Within HISS + transition-state theory with r2SCAN prefactors, an O vacancy in amorphous In-Ga oxide (In:Ga = 2:1) (180-atom sample no. 2) (remark: a learned potential made the glass; not checked against measurements) is found to have a common logarithm of the defect's diffusion coefficient in cm² s⁻¹, charge state +2, 100 °C of -19.3, a common logarithm of the defect's diffusion coefficient in cm² s⁻¹, charge state +2, 200 °C of -15.5, a common logarithm of the defect's diffusion coefficient in cm² s⁻¹, charge state +2, 300 °C of -13.0 and a common logarithm of the defect's diffusion coefficient in cm² s⁻¹, charge state +2, 400 °C of -11.3.
gaseous CoBr(CO)2 (name: bromodicarbonylcobalt) was studied in binary-encounter-Bethe (BEB) theory on Hartree-Fock orbitals with an ωB97M-V threshold (remark: not checked against measurements; Hartree-Fock's electronic state may differ from DFT's), where its total electron-impact ionization cross section at 10 eV equals 0.0582 Å², its total electron-impact ionization cross section at 12 eV equals 0.709 Å², its total electron-impact ionization cross section at 15 eV equals 2.03 Å², its total electron-impact ionization cross section at 20 eV equals 4.02 Å², its total electron-impact ionization cross section at 30 eV equals 7.41 Å² and its total electron-impact ionization cross section at 50 eV equals 10.5 Å².
The jump of one host Al atom into a neighboring Al vacancy in Os2Al3 [I4/mmm] (2.68 Å jump with fractional vector -0.5, -0.5, 0.11, from the 4e Al site to an equivalent one) was studied in r2SCAN + a wind-force scattering model (remark: this method missed its lab check; its sign is often wrong in transition metals), where its electron-wind parameter K = ρZ_wind for I ∥ jump vector, counted negative when the wind drives the atom along the electron flow equals -145 μΩ-cm, its electron-wind coefficient K = Z*_wind ρ for current along c (negative for a push along the electron flow) equals -313 μΩ-cm and its K (Z_wind × ρ, electron wind), j ⊥ c, negative in the direction of electron flow equals -63 μΩ-cm.
the transition state for gas-phase abstraction from TaI5 by atomic hydrogen to give TaI4 and HI (on the doublet surface) was studied in ωB97X-D3(BJ), where its modulus of the imaginary frequency ω‡ equals 328 cm^-1, its sum of Hirshfeld atomic charges Σq over the fragment from reactant 1 equals 0.00 e and its net spin population on the first reactant fragment equals 0.23.
Within r2SCAN+rVV10, CH2 on NH-terminated TiN(111), with 1 ML NH in the next-layer N sites (molecularly adsorbed at 1.08 per nm²) (remark: not checked against measurements; an idealized termination; at best metastable, as a reacted form is lower in r2SCAN+rVV10) is found to have an electronic adsorption energy ΔE_ads, exothermic negative of -2.30 eV.
Within transition-state theory on optB88-vdW//r2SCAN+rVV10, tetrakis(dimethylamido)hafnium adsorbed on a full inhibitor layer of tris(dimethylamino)(methyl)silane (bound by SiMe(NMe2)3 + H* → SiC5H15N2* + C2H7N; 1.4 per nm²), less one molecule per cell, on OH-terminated amorphous SiO2 (4.1 OH nm⁻²) (1.45 nm² supercell) (remark: not checked against measurements; one patch of a glass that a learned potential made; the slab has a lower form; with estimated vibrations) is found to have an Arrhenius parameter E_a of molecular desorption at 250 °C of 1.46 eV, a common logarithm of k_des in s⁻¹ for the molecularly adsorbed species leaving intact at 150 °C of 1.6, a common logarithm of k_des in s⁻¹ for the molecularly adsorbed species leaving intact at 250 °C of 5.0 and a common logarithm of k_des in s⁻¹ for the molecularly adsorbed species leaving intact at 350 °C of 7.2.
Within r2SCAN, an O atom (bonded to 3 In; 3.36 Å from the defect) at an O vacancy holding one H (charge +1; as H on metal; the missing O was bonded to 3 In; nearest metals In at 2.2 Å, In at 2.2 Å, In at 2.3 Å, In at 3.8 Å and In at 3.8 Å) in In2O3 (amorphous) (remark: not checked against measurements; a learned potential made the glass; without the cell's charged background, about 0.2 eV higher per unit of positive charge; with the core hole its sign may differ) is found to have an initial-state O 1s binding energy relative to the average for oxygen in the defect-free film of -0.22 eV and an initial-state O 1s core-level binding energy shift relative to the same atom in the defect-free structure of 0.06 eV.
Within ωB97M-V//ωB97X-D3(BJ), gaseous CH2=CHCN (name: acrylonitrile) is found to have a cation relaxation energy (E_relaxed − E_neutral geometry) of -0.19 eV.
Within r2SCAN+rVV10, a free-standing (110) film of 8 cation layers cut from polar orthorhombic (Pca21) Hf0.5Zr0.5O2 (polar axis c, Hf and Zr in alternate planes, with 1 HF taken up on each face per 37 Å² cell) (remark: not checked against measurements) is found to have a mean interplanar spacing of cation planes 1 and 2 over both film surfaces, indexed from each surface inwards of 1.457 Å, a mean interplanar spacing of cation planes 2 and 3 over both film surfaces, indexed from each surface inwards of 2.127 Å, a mean interplanar spacing of cation planes 3 and 4 over both film surfaces, indexed from each surface inwards of 1.547 Å and a mean interplanar spacing of cation planes 4 and 5 over both film surfaces, indexed from each surface inwards of 2.079 Å.
an isolated neutral Ga–In atom pair (spin-polarized (unrestricted), lowest state found) was studied in scalar-relativistic r2SCAN, where its ⟨S²⟩ value at R = 1.3 Å equals 2.01, its ⟨S²⟩ value at R = 1.4 Å equals 2.01, its ⟨S²⟩ value at R = 1.5 Å equals 2.01, its ⟨S²⟩ value at R = 1.6 Å equals 2.01, its ⟨S²⟩ value at R = 1.8 Å equals 2.01 and its ⟨S²⟩ value at R = 2 Å equals 2.01.
Ta_Mo point defect in 1L Janus MoSSe (2H), free-standing was studied in rev-vdW-DF2 (remark: not checked against measurements), where its neutral formation energy from bcc Ta and bcc Mo equals -0.20 eV.
Within r2SCAN, an O atom (bonded to 1 In, 1 Ga and 2 Zn at 1.85 to 2.22 Å) in amorphous In-Ga-Zn-O (In:Ga:Zn = 2:1:3) (defect-free, melt-quenched sample 2) (remark: such values missed their lab check; a learned potential made the glass) is found to have a ¹⁷O C_Q of 2.24 MHz and an EFG tensor asymmetry of 0.65.
Within r2SCAN, an antimony dopant on a gallium site in zinc blende gallium monoarsenide [F-43m, No. 216] (charge state 0) (remark: such values missed their lab check; one k-point can split like atoms by about 0.3 eV) is found to have an average initial-state As 3d core-level shift (CLS, binding-energy scale) from pristine bulk for 3 atoms in the shell 2.7 Å from the defect center, lower in value of the shell's 2 environments of -0.14 eV and an initial-state As 3d core-level binding energy shift relative to the pristine crystal for an atom 2.7 Å from the defect center (higher value of 2 inequivalent site types at that distance) of 0.34 eV.
A complex of a titanium dopant on a hafnium site and the fluorine interstitial in monoclinic hafnium(IV) oxide [P21/c, No. 14] (most favourable atomic arrangement for each defect charge) was studied in HSE06 (remark: the pair may not be bound; the supercell may bias an open shell's anisotropy; it may have changed its form; not checked against measurements), where its (-2/-3) charge transition level above the VBM at +2% biaxial strain in the (001) plane equals 5.221 eV.
Within PBE0-D3(BJ)/SMD//B3LYP-D4, the aqueous cleavage of the Si-N bond of Si(OPO(OH)2)(OH)2-NHSiH3 (a cluster model of nitride in phosphoric acid) by water (3 further explicit waters, in pure water, associative path) (remark: this method missed its lab check; ωB97M-V's Si-N barriers are far below those from measured etch rates) is found to have a ΔG‡ at 25 °C (maximum rise in G from the reactants or any prior minimum) of 40.3 kJ mol⁻¹ and a log10 of the pseudo-first-order Eyring rate constant per bond in s⁻¹ at 25 °C in pure water of 5.7.
Within r2SCAN+rVV10, zincblende Al0.83Sc0.17N with 4.17% Gd cation substitution (zero pressure, one Al38Sc8Gd2N48 SQS) is found to have a unit-cell volume per cation site of 22.59 Å3.
Within ωB97M-V//ωB97X-D3(BJ), the gas-phase dissociative electron attachment e⁻ + SiMeBr2 → SiMeBr + Br⁻ (remark: not checked against measurements) is found to have a minimum energy thermochemically required for the reaction at 0 K of -0.75 eV.
the electron-attachment-induced cleavage of vapor-phase SiFCl2 into neutral SiCl2 and the atomic fluorine anion was studied in B2GP-PLYP-D3(BJ)//ωB97X-D3(BJ) (remark: not checked against measurements), where its minimum energy thermochemically required for the reaction at 0 K equals 1.29 eV.
lanthanum-doped Al0.75Sc0.25N, hexagonal BN-like polymorph with planarity enforced, 8.33% cation-site doping (epitaxial constraint: wurtzite-phase (0001), biaxial strain +1%, single quasirandom configuration, Al32Sc12La4N48) was studied in LDA (remark: not checked against measurements), where its unit-cell dimension a equals 3.304 Å and its c-axis lattice constant equals 4.542 Å.
Within CCSD(T)//ωB97X-D3(BJ), dissociative electron attachment to gas-phase CoCl2(OH) producing CoCl2⁻ and OH (remark: not checked against measurements) is found to have a minimum energy thermochemically required for the reaction at 0 K of -0.45 eV.
(cyclopentadienyl)tris(dimethylamido)hafnium adsorbed on a full inhibitor layer of trimethoxy(propyl)silane (bound by Si(nPr)(OMe)3 → SiC6H15O3* + ½ H2; 1.9 per nm²) on bare Ru(0001) (1.57 nm² cell) was studied in rev-vdW-DF2//r2SCAN+rVV10 (remark: not checked against measurements), where its energy of molecular adsorption, with negative values meaning bound equals -0.66 eV.
c-[CCHCHCHCH]* → CHCHCHCHC* on Ir(211) was studied in r2SCAN+rVV10//rev-vdW-DF2 (remark: not checked against measurements), where its Δ_rE for separately adsorbed species equals -0.19 eV.
A surface O atom (bonded to H and Ga, and to Si of the adsorbate; donating an H bond to O; 0.4 Å above the adsorbate-free surface's top heavy atom) beside intact adsorbed SiH2Cl2 on amorphous InGaZnO4 with a surface OH density of 6.9 nm⁻² (at a coverage of 0.86/nm²) was studied in r2SCAN+rVV10 (remark: one small patch, and a learned potential made the glass; the surface is metastable, as it has a lower form; at best metastable, as a reacted form is lower), where its O–H bond length equals 1.01 Å, its O–Ga bond length equals 1.87 Å, its interatomic distance of the O-Si bond (substrate to adsorbate) equals 1.84 Å and its H-to-acceptor separation in the H bond donated to oxygen equals 1.61 Å.
Within CCSD(T)//ωB97X-D3(BJ), cleavage of the AlO–O bond in gas-phase AlO2 (remark: not checked against measurements) is found to have a BDE at 0 K of 3.80 eV.